Calculated properties

* α-gallium mononitride, nearest-neighbor v_Ga–F_N pair, overall spin moment 1 μB when the defect charge is +2, 2 μB when it is +1: DD-r2SCAN (remark: the spin is unsure; may be a broken-symmetry spin state; such barriers missed their lab check, and real ones can be far lower) Marcus barrier height for hole trapping at the defect with charge +1 0.02 eV
* polar Pca2₁ ZrO2 with cation-site fractions of 6.25% Y and 6.25% Ta, in-plane lattice fixed to the polar phase's (001) plane at -2% biaxial strain, most stable orientation of this phase, one Zr28Y2Ta2O64 special quasirandom structure: r²SCAN (remark: not checked against measurements) ΔE relative to the polar Pca2_1 film -21.5 meV per formula unit
* Cu(111) slab with a single In-for-Cu substitution at 2.1 Å depth: BEEF-vdW on rescaled rev-vdW-DF2 geometries (remark: the same calculation in rev-vdW-DF2 missed its lab check on pure metals) substitution energy of In for Cu (In referenced to gas-phase InH3 minus 3/2 H2, Cu to solid Cu) -1.55 eV, segregation energy ΔE_seg referenced to a like site 4.1 Å beneath the surface (negative values favour this site) 0.05 eV
* zinc-blende InSb (F-43m), Sn on Sb's site: DD-RSH-CAM (remark: an unsure finite-size correction; spin-orbit coupling matters here, and is left out; may be too deep; this method missed its lab check) E(0/1-) - E_VBM 0.15 eV, E_CBM - E(0/1-) 0.28 eV
* amorphous Ta2O5 with 4.7 OH nm⁻² after the reaction O-H* + MoO2Cl2 → O-MoO2Cl* + HCl, reaction MoO2Cl* + H2 → MoHO2* + HCl, slab cell with a surface area of 1.27 nm²: r2SCAN+rVV10 (remark: not checked against measurements; one patch of a glass that a learned potential made; the precursor's own reaction is doubtful; the reference surface relaxed to a lower form; the slab has a lower form) E_a from the adsorbed state 1.37 eV, ΔE_TS (vs. separated reactants) 1.29 eV, reaction energy from the separated reactants to the adsorbed products 1.09 eV, reaction energy including product desorption, relative to the separated reactants 1.49 eV, energy required to desorb the gaseous product 0.41 eV
* amorphous ternary oxide containing gallium and zinc in a mole ratio of 5 to 1, O atom (of a hydroxyl; neighbours Ga at 1.95 Å (which has 4 O), Ga at 1.99 Å (5 O); H at 0.977 Å; 0.98 Å from the defect) at interstitial H (charge +1; as a hydroxyl; nearest metals Ga at 2.5 Å, Ga at 2.5 Å, Zn at 2.6 Å, Zn at 2.9 Å and Ga at 3.1 Å): r²SCAN (remark: not checked against measurements; a learned potential made the glass; without the cell's charged background, about 0.2 eV higher per unit of positive charge; with the core hole its sign may differ) initial-state O 1s core-level binding energy shift relative to the O average in the defect-free film 1.19 eV, O 1s binding energy shift without final-state effects, relative to the same atom in the absence of the defect 1.48 eV
* molybdenum monophosphide (MoP) (P-6m2), H interstitial migration: RPBE on rescaled r2SCAN geometries (remark: not checked against measurements) 3D migration energy barrier E_m without zero-point correction 1.62 eV, 3D diffusion barrier with r2SCAN zero-point correction 1.64 eV
* a-SiO2 with 4.1 OH/nm², reaction O-H* + O-ZrCl3* → (O)2ZrCl2* + HCl (later ligand exchange; following O-H* + ZrCl4 → O-ZrCl3* + HCl; the grafted Zr is bonded to one O and one OH of the surface), lateral cell area of 1.45 nm²: ωB97M-V//r2SCAN+rVV10 (remark: not checked against measurements; one patch of a glass that a learned potential made) energy change of reaction, final state = separated products 0.84 eV, ΔE_rxn (adsorbed products, before desorption) 0.55 eV, energy of desorption of the gaseous product 0.29 eV
* clean W(110) surface, triethylaluminium adsorbed on a full inhibitor layer of (dimethylamino)trimethylsilane (bound by SiMe3(NMe2) → SiC5H14N* + ½ H2; 2.0 per nm²), slab cell with a surface area of 1.48 nm²: rev-vdW-DF2//r2SCAN+rVV10 (remark: not checked against measurements) energy of molecular adsorption, with negative values meaning bound -0.58 eV
* gaseous SiH3CHCH2SiH3: ωB97M-V//ωB97X-D3(BJ) (remark: not checked against measurements) adiabatic ionisation potential (AIP) 6.91 eV
* single gas-phase pair of neutral Co and Kr atoms, lowest state found, referenced to the free atoms: scalar-relativistic r2SCAN (remark: not checked against measurements; r2SCAN's free Co atom has a configuration that isn't the lowest in CCSD(T)) pair interaction energy at an interatomic distance of 2.6 Å 0.035 eV, pair interaction energy at an interatomic distance of 2.8 Å -0.011 eV
* amorphous ternary oxide containing gallium and zinc in a mole ratio of 1 to 5, Zn atom (bonded to 4 O at 1.91 to 1.97 Å), quenched structure 1, no defects: r2SCAN with semicore states (remark: such values missed their lab check; a learned potential made the glass) ⁶⁷Zn quadrupole coupling C_Q (eQV_zz/h) -18.6 MHz
* monoclinic gallium sesquioxide, O vacancy, 3-coordinated O site shared by two Ga octahedra, 1×10²⁰ defects per cm³ with charge +2, phonon scattering by electrons and holes omitted, orientational average: PBEsol (partly with r2SCAN force constants) + T-matrix and Boltzmann transport (remark: the same calculation in r2SCAN missed its lab check on dopants that give free carriers; the defect's scattering is probably a little low; a lower structure may have been missed; this charge state may not be the stable one) κ_ph at 300 K for a 20 nm phonon-boundary scattering length 4.59 W m-1 K-1, κ_ph at 300 K for a 100 nm phonon-boundary scattering length 6.71 W m-1 K-1, κ_ph at 300 K for a 1000 nm phonon-boundary scattering length 9.65 W m-1 K-1
* splitting of surface-bound Al(CH3) into one aluminum adatom and adsorbed CH3 on the (111) face of molybdenum: harmonic transition-state theory on RPBE//rev-vdW-DF2 log10 of the forward rate coefficient in s⁻¹ at 200 °C 11.3, log10 of the forward rate coefficient in s⁻¹ at 300 °C 11.6, log10 of the forward rate coefficient in s⁻¹ at 400 °C 11.9, 300 °C reverse rate constant per site at unit coverages, log10(k/s⁻¹) 11.0
* anatase titanium(IV) oxide, Ce_Ti defect, at the chemical-potential limit giving the lowest formation energy, Δμ(Ce) = -8.97 eV, Δμ(Ti) = -7.8 eV (elemental references): r2SCAN with HSE06 band edges (remark: not checked against measurements) formation energy at the VBM for charge state +3 -0.33 eV, formation energy at the VBM for charge state +2 0.33 eV, formation energy at the VBM for charge state +1 1.24 eV, formation energy at the VBM for charge state 0 1.98 eV, E_form (E_F at midgap) 1.98 eV
* α-aluminum(III) oxide, Br_O defect, overall spin moment 1 μB when the defect charge is 0, 0 μB when it is -1: DD-r2SCAN (remark: one charge is never the lowest (negative U)) mass-weighted structural difference ΔQ = (Σ m_i ΔR_i²)^½ between charge states 0 and -1 2.09 amu^½ Å, maximum atomic displacement between charge states 0 and -1 0.22 angstrom
* 4H-carborundum (P6_3mc), W_i defect, 4H polytype, charge +2, atom: Si with 3 C at 1.76 to 1.92 Å and 1 W at 2.24 Å, 2.2 Å from the defect: HSE06 ΔSCF on r2SCAN geometries (remark: such values missed their lab check; the frozen core may make Si's shifts 10 to 20% too large) Si 2p core-level shift relative to the same site in the perfect crystal 1.12 eV, Si 2p XPS chemical shift vs. the mean of all silicon sites in the defect-free crystal 1.14 eV
* amorphous InGaZnO4 of low density (5.53 g/cm³), O atom (bonded to 1 In and 2 Ga; 2.97 Å from the defect) at an O vacancy holding two H (charge +2; as one H on metal and a hydroxyl; the missing O was bonded to 1 In and 2 Ga; nearest metals Ga at 1.7 Å, In at 2.2 Å, Ga at 2.5 Å, Zn at 3.0 Å and Ga at 3.5 Å): r²SCAN (remark: such values missed their lab check; a learned potential made the glass) ¹⁷O quadrupolar coupling constant C_Q 3.81 MHz, quadrupolar asymmetry 0.66
* wurtzite Al0.67Sc0.33N containing 16.7 at.% lanthanum relative to total cations, (0001) film, biaxial strain ε = +3%, one quasi-random cation arrangement in an Al24Sc16La8N48 cell: r2SCAN+rVV10 (remark: not checked against measurements) static relative permittivity ε_r normal to c at constant strain 13.73, static dielectric tensor component ε_33 at fixed strain 18.43
* gas-phase dissociation BMe2(NMe2) → BMe(NMe2) + CH3: PBE0-D3(BJ)//ωB97X-D3(BJ) (remark: not checked against measurements) BDE(0 K) 4.20 eV
* SiO2/4H-SiC stack with (0001) and (000-1) interfaces (model 4), model's only C atom bonded to three C and one H in the 4H-SiC in a stack: PBEsol on HSE06 geometries (remark: atoms' shifts narrowly missed their lab check; one small model of the interface) initial-state C 1s binding-energy shift (relative to the mean line inside the 4H-SiC) 2.16 eV
* Pca21-phase Hf0.5Zr0.5O2 doped with 6.25% Gd and 6.25% Ga (cation-site basis) and containing 3.12% compensating O vacancies (O-site basis), fully relaxed, single Hf14Zr14Gd2Ga2O62 SQS: HSE06 (remark: not checked against measurements; 4f levels left out) calculated band gap E_g (counting any defect levels) 5.39 eV
* adlayer of Me-amd on Al-terminated θ-CuAl2(001), 1.83 nm² cell, Me-amd: N,N'-dimethylacetamidinate: RPBE//rev-vdW-DF2 (remark: not checked against measurements) adlayer formation energy per adsorbate at 0.5 nm⁻², from CH4(g), NH3(g) and H2(g) 4.07 eV, adlayer formation energy per adsorbate at 1.1 nm⁻², from CH4(g), NH3(g) and H2(g) 4.19 eV, adlayer formation energy per adsorbate at 1.6 nm⁻², from CH4(g), NH3(g) and H2(g) 4.28 eV, adlayer formation energy per adsorbate at 2.2 nm⁻², from CH4(g), NH3(g) and H2(g) 4.32 eV, adlayer formation energy per adsorbate at 2.7 nm⁻², from CH4(g), NH3(g) and H2(g) 4.65 eV, adlayer formation energy per adsorbate at 3.3 nm⁻², from CH4(g), NH3(g) and H2(g) 4.95 eV
* bare monoclinic ZrO2(-111) substrate, ordered monolayer of the sulfonic acid C8H18O3S (R-SO3H → RSO3* + H*, R = octyl, H* on a surface anion): optB88-vdW on rev-vdW-DF2 geometries (remark: not checked against measurements; a small difference, which magnifies errors) differential reaction energy per molecule from 2.25 to 4.51 molecules/nm² (negative = favorable) -2.4 eV
* clean (100) facet of the cubic polymorph of TaN (distorted structure), surface Ta atom (bonded to 5 N, and to Si of the adsorbate; 0.6 Å below the adsorbate-free surface's top heavy atom) beside reacted SiHCl3 (split into Cl2HSi (on Ta) and Cl (on Ta)), adsorbate coverage of 0.65 per nm²: r2SCAN ΔSCF on r2SCAN+rVV10 geometries (remark: its lab check passed, but had no case like this; the thin slab distorts; the surface is metastable, as it has a lower form; the slab is probably too thin, so it may be 0.4 eV off; other products may be lower) tantalum 4f7/2 core-electron binding energy shift (ΔCEBE) from the same level in the substrate -0.40 eV, initial-state contribution to the Ta 4f7/2 core-level shift relative to the substrate peak -0.52 eV, final-state component of the Ta 4f7/2 CLS (referenced to the substrate line) 0.12 eV
* gaseous BBr3(CO), name: tribromo(carbonyl)boron: ωB97M-V//ωB97X-D3(BJ) C 2p contribution to the orbital occupied by the extra electron at the optimized anion geometry 47 %, O 2p contribution to the orbital occupied by the extra electron at the optimized anion geometry 28 %, Br 4p contribution to the orbital occupied by the extra electron at the optimized anion geometry 9 %, C 2s contribution to the orbital occupied by the extra electron at the optimized anion geometry 5 %, share of the attached electron's orbital in the relaxed anion not accounted for by the isolated atoms' occupied shells 7 %, r.m.s. radius of the attached electron's orbital in the geometry-optimised anion 1.6 angstrom
* bare TiN(100) surface, reaction aniline → C6H6N* + H* (by C-H scission, with the H going to the surface's N), slab cell with a surface area of 1.16 nm²: rev-vdW-DF2//r2SCAN+rVV10 (remark: r2SCAN+rVV10 missed its lab check on barriers) E_a from the adsorbed state 1.48 eV, ΔE_TS (vs. separated reactants) 0.32 eV
* single gas-phase pair of neutral Sr and Bi atoms, pair potential normalized to the Coulomb repulsion of the bare nuclei, lowest electronic state obtained: scalar-relativistic r2SCAN (remark: not checked against measurements) ratio of the interatomic potential to the unscreened nuclear Coulomb repulsion at 0.35 Å 0.0823, ratio of the interatomic potential to the unscreened nuclear Coulomb repulsion at 0.4 Å 0.0649, ratio of the interatomic potential to the unscreened nuclear Coulomb repulsion at 0.45 Å 0.0513, ratio of the interatomic potential to the unscreened nuclear Coulomb repulsion at 0.5 Å 0.0408, ratio of the interatomic potential to the unscreened nuclear Coulomb repulsion at 0.6 Å 0.0270, ratio of the interatomic potential to the unscreened nuclear Coulomb repulsion at 0.7 Å 0.0187
* molybdenum platinum silicide (MoPt2Si3) (Pmc2_1), relaxed using the r2SCAN functional, a the shortest axis and b the longest: LAK + Boltzmann transport with a constant mean free path (remark: the same calculation in r2SCAN missed its lab check; so anisotropic that a polycrystal's value can lie far from the mean) ordinary low-field Hall coefficient R_H for B ∥ a at 295 K (negative for electrons) -3.56 ×10⁻¹⁰ m³/C, weak-field ordinary Hall coefficient at 295 K with the magnetic field along the b axis 1.38 ×10⁻¹⁰ m³/C, ordinary part of the weak-field Hall coefficient at 295 K for H//c (R_H < 0 if electron-like) 1.41 ×10⁻¹⁰ m³/C, ordinary Hall effect (OHE) coefficient averaged over orientations at 295 K (weak field, negative for electrons) -0.259 ×10⁻¹⁰ m³/C
* gas-phase reaction HF + cyclo[OSiH2OSiH2OSiH2] → HOSiH2OSiH2OSiH2F, second reactant: a molecular model of a siloxane ring of three Si; surface modeled: silica: transition-state theory with Eckart tunneling on r2SCAN-D4//ωB97X-D3(BJ) (remark: not checked against measurements) base-10 logarithm of the limiting high-pressure rate constant k_∞ in cm³ molecule⁻¹ s⁻¹ at 100 °C -20.6, base-10 logarithm of the limiting high-pressure rate constant k_∞ in cm³ molecule⁻¹ s⁻¹ at 200 °C -18.9, base-10 logarithm of the limiting high-pressure rate constant k_∞ in cm³ molecule⁻¹ s⁻¹ at 300 °C -17.7, base-10 logarithm of the limiting high-pressure rate constant k_∞ in cm³ molecule⁻¹ s⁻¹ at 400 °C -16.9
* gaseous SF5Br, name: bromopentafluorosulfur: binary-encounter-Bethe (BEB) theory on Hartree-Fock orbitals with an ωB97M-V threshold (remark: not checked against measurements) total ionization cross section at an incident electron energy of 100 eV 10.2 Å², total ionization cross section at an incident electron energy of 200 eV 9.10 Å², total ionization cross section at an incident electron energy of 500 eV 5.91 Å², total ionization cross section at an incident electron energy of 1000 eV 3.74 Å²
* rutile germanium(IV) oxide (P4_2/mnm), B_i defect, lowest-energy state along the hop path: HSE06 (remark: not checked against measurements) algebraically smallest eigenvalue of P_ij, the elastic dipole tensor, in the +3 charge state with E_F at the valence-band edge (positive if the crystal expands) 13.4 eV, elastic dipole tensor, middle principal component, q = +3, E_F at VBM, positive if the defect expands the lattice 13.4 eV, maximum eigenvalue of the elastic dipole tensor P_ij for q = +3 and E_F = E_VBM (positive = expansive) 15.4 eV